Computed values

gas-phase dissociation PCl2(NHMe) → PCl2 + NHMe / ωB97M-V//ωB97X-D3(BJ) (remark: not checked against measurements) / bond dissociation energy at 0 K: 3.36 eV
sinoite (Si₂ON₂), substitutional Bi on the Si site, μi = μi(pure element) for every species / rev-vdW-DF2 with HSE06 band edges (remark: not converged with the cell's size; not checked against measurements) / defect formation energy at mid-gap: 6.85 eV / favored charge state for the Fermi level at the gap center: -1 e
56.4° [111] asymmetric tilt grain boundary (5̄ 9 4̄)/(1̄8 7 11) in fcc Cu / r2SCAN (remark: a lower structure may exist; may depend on the cell's size) / largest void radius, taken to atomic centers with no atomic radius subtracted: 1.99 Å
HMe-amd adsorbed on Si-terminated IrSi(011) (axes b < a < c), HMe-amd: N,N'-dimethylacetamidine / RPBE//rev-vdW-DF2 (remark: the same calculation in rev-vdW-DF2 missed its lab check on binding energies) / G_ads (harmonic), 10 Pa, 200 °C: 0.25 eV / G_ads (harmonic), 10 Pa, 300 °C: 0.53 eV / G_ads (harmonic), 10 Pa, 400 °C: 0.81 eV
V_O near the interface of an amorphous Al₂O₃ layer on bixbyite In₂O₃(001), 7.3 Å into the bixbyite In2O3 from interface 1, at a site bonded to 4 In / TASK (remark: one site in one model; not converged with the cell's size; the same calculation in HSE06 missed its lab check) / effective U for charge state +1: -0.08 eV
gas-phase negative ion formation via e⁻ + NbOCl₂ → NbOCl⁻ + Cl / B2GP-PLYP-D3(BJ)//ωB97X-D3(BJ) (remark: not checked against measurements) / thermochemical threshold Eth(0 K): 3.32 eV
trifluoroacetylacetone (enol) adsorbed on amorphous SiO2 with 4.1 OH per nm², undissociated, 0.69 molecules/nm² / r2SCAN+rVV10 (remark: one small patch, and a learned potential made the glass; the surface is metastable, as it has a lower form) / minimum H-bond length, surface O-H···O (H···acceptor distance): 1.82 Å
θ-Al₂O₃ (C2/m, #12), interstitial H, charge 0, spin 1/2, about Cs symmetry, nucleus: O with 4 Al at 1.82 to 2.00 Å, 2.25 Å from the atom with the most spin, mean of 2 alike / r2SCAN on HSE06 geometries (remark: this charge is never the stable one; in a test radical the isotropic part was over 25% off the all-electron value) / Fermi contact hyperfine coupling a_iso of ¹⁷O: -24.1 MHz / oxygen-17 anisotropic hyperfine constant b, defined by A∥ = a + 2b: -5.15 MHz